{"compound": "LaRhPdGa2", "space_group": "P4/nmm", "system": "(100) surface, 6.5 Å film", "method": "DFT (r2SCAN)", "computed band gap [eV]": 0.0}
{"compound": "Nb3WMo2(001)", "space_group": "Imma", "system": "13.6 Å thick film", "method": "DFT (r2SCAN)", "computed band gap [eV]": 0.0}
{"compound": "ordered Mg0.5Hg0.5Te(110)", "space_group": "I-42d", "system": "11.4 Å thick film", "method": "HISS", "computed band gap [eV]": 2.4}
{"compound": "K2Sn3Te5", "space_group": "C2/m", "method": "hybrid DFT (HSE06)", "computed band gap [eV]": 0.3}
{"compound": "La5NiTe2", "space_group": "Pbam", "system": "(100) surface, 4.0 Å film", "method": "hybrid DFT (HSE06)", "computed band gap [eV]": 0.0}
{"compound": "PtPd2Ge4(10-11)", "space_group": "R-3m", "system": "13.5 Å thick film", "method": "hybrid DFT (HSE06)", "computed band gap [eV]": 0.0}
{"compound": "Y3Pt(001)", "space_group": "Pnma", "system": "12.9 Å thick film", "method": "DFT (r2SCAN)", "computed band gap [eV]": 0.0}
{"compound": "YScCu2Ga2", "space_group": "P-3m1", "method": "HSE12", "computed band gap [eV]": 0.0}
{"compound": "Mg5CdSSe5", "space_group": "P31m", "method": "DFT (r2SCAN)", "computed band gap [eV]": 3.0}
{"compound": "CaCu2As2(11-20)", "space_group": "P-3m1", "system": "4.0 Å thick film", "method": "hybrid DFT (HSE06)", "computed band gap [eV]": 0.0}
{"compound": "MnFe2Ni3", "space_group": "P4/nmm", "method": "hybrid DFT (HSE06)", "computed band gap [eV]": 0.0}
{"compound": "ordered Al0.5Ga3.5C3", "space_group": "Pm", "method": "r2SCAN0", "computed band gap [eV]": 2.2}